Computed values

When Sn2Si5C (I-4) (+3.6% biaxial strain in the (001) plane) is calculated with DFT (r2SCAN), the out-of-plane strain normal to (001) is -3.361 %.

We ran DFT-PBEsol on tetragonal Fe4CoPd2Ni (No. 139) (-1.2% biaxial strain parallel to (001)) and found that its out-of-plane strain normal to (001) is 1.393 %.

When tetragonal CoPt6In (No. 123) (-0.5% biaxial strain parallel to (001)) is calculated with DFT-PBEsol (remark: not the ground state), the out-of-plane strain normal to (001) is 0.647 %.

We ran DFT-PBEsol on tetragonal SmB5C (No. 99) (+0.5% biaxial strain parallel to (001)) and found that its out-of-plane strain normal to (001) is -0.070 %.

We ran DFT (r2SCAN) on tetragonal RhPt5 (No. 123) (+4.5% biaxial strain parallel to (001)) and found that its out-of-plane strain normal to (001) is -6.267 %.

When tetragonal VNi5Cu2 (No. 139) (+2.4% biaxial strain parallel to (001)) is calculated with DFT (r2SCAN), the out-of-plane strain normal to (001) is -3.342 %.

We ran DFT (r2SCAN) on tetragonal YCu2Sn2 (No. 129) (+1% biaxial strain parallel to (001)) and found that its out-of-plane strain normal to (001) is -1.027 %.

We ran DFT-PBEsol on FeIr2Zn (P4/mmm) (+3% biaxial strain in the (001) plane) and found that its out-of-plane strain normal to (001) is -4.142 %.

We ran DFT (r2SCAN) on tetragonal In4Al2Sb3As3 (No. 115) (+1.2% biaxial strain parallel to (001)) and found that its out-of-plane strain normal to (001) is -1.249 %.

When GdMnRuGe2 (I-4m2) (+2% biaxial strain in the (001) plane) is calculated with DFT-PBEsol, the out-of-plane strain normal to (001) is -1.808 %.

When SrCuSeF (P4/nmm) (-1.5% biaxial strain in the (001) plane) is calculated with DFT (r2SCAN), the out-of-plane strain normal to (001) is 1.750 %.

We ran DFT-PBEsol on tetragonal Rh6CuNiAl4 (No. 139) (-1.2% biaxial strain parallel to (001)) and found that its out-of-plane strain normal to (001) is 1.418 %.

When tetragonal FeCo2Ni (No. 119) (+0.8% biaxial strain parallel to (001)) is calculated with DFT-PBEsol, the out-of-plane strain normal to (001) is -0.989 %.

We ran DFT-PBEsol on tetragonal CoPd4Ni2Cu (No. 99) (+2% biaxial strain parallel to (001)) and found that its out-of-plane strain normal to (001) is -2.864 %.

We ran DFT (r2SCAN) on TiMn2Fe5 (I4/mmm) (-3% biaxial strain in the (001) plane) (remark: doubtful) and found that its out-of-plane strain normal to (001) is 1.883 %.

When tetragonal IrCoAl2 (No. 123) (+1% biaxial strain parallel to (001)) is calculated with DFT (r2SCAN), the out-of-plane strain normal to (001) is -0.684 %.

When tetragonal Ta3NbMo2 (No. 139) (+1% biaxial strain parallel to (001)) is calculated with DFT (r2SCAN), the out-of-plane strain normal to (001) is -1.012 %.

We ran DFT (r2SCAN) on tetragonal MgSc2Fe (No. 123) (+1% biaxial strain parallel to (001)) and found that its out-of-plane strain normal to (001) is -1.033 %.

We ran DFT-PBEsol on Pr2Fe2O3Se2 (I4/mmm) (-1.5% biaxial strain in the (001) plane) and found that its out-of-plane strain normal to (001) is 1.317 %.

We ran DFT (r2SCAN) on tetragonal YSc2Pd3 (No. 123) (-1.6% biaxial strain parallel to (001)) and found that its out-of-plane strain normal to (001) is 1.430 %.

We ran DFT (r2SCAN) on D023 Pd3In (-1% biaxial strain parallel to (001)) and found that its out-of-plane strain normal to (001) is 1.500 %.

When tetragonal GdCdAsO (No. 129) (-2.4% biaxial strain parallel to (001)) is calculated with DFT-PBEsol, the out-of-plane strain normal to (001) is 2.137 %.

When tetragonal CaRuCuSi2 (No. 119) (-1.5% biaxial strain parallel to (001)) is calculated with DFT (r2SCAN), the out-of-plane strain normal to (001) is 1.519 %.

We ran DFT (r2SCAN) on tetragonal Ba2Au4Zn3Ga (No. 115) (+4.5% biaxial strain parallel to (001)) and found that its out-of-plane strain normal to (001) is -5.000 %.

We ran DFT (r2SCAN) on tetragonal Sc2Ti2Ni7Pd5 (No. 121) (+3% biaxial strain parallel to (001)) and found that its out-of-plane strain normal to (001) is -3.400 %.

When tetragonal V2CoNiSi2 (No. 115) (-0.5% biaxial strain parallel to (001)) is calculated with DFT-PBEsol, the out-of-plane strain normal to (001) is 0.451 %.

When Zr2WSi2 (P4/mbm) (+2.4% biaxial strain in the (001) plane) is calculated with DFT (r2SCAN), the out-of-plane strain normal to (001) is -2.063 %.

We ran DFT (r2SCAN) on In8As7Sb (P-4m2) (+2.4% biaxial strain in the (001) plane) and found that its out-of-plane strain normal to (001) is -2.769 %.

When SrCaPt4Sb4 (P4mm) (+1.5% biaxial strain in the (001) plane) is calculated with DFT (r2SCAN), the out-of-plane strain normal to (001) is -1.891 %.

When tetragonal Mn8Co10NiPd (No. 139) (+1.2% biaxial strain parallel to (001)) is calculated with DFT-PBEsol, the out-of-plane strain normal to (001) is -1.406 %.

When tetragonal Ca2SnPbAsP (No. 99) (+3% biaxial strain parallel to (001)) is calculated with DFT (r2SCAN), the out-of-plane strain normal to (001) is -1.142 %.

We ran DFT (r2SCAN) on K2NiF4-type Sr2VO4 (+1.5% biaxial strain parallel to (001)) and found that its out-of-plane strain normal to (001) is -1.273 %.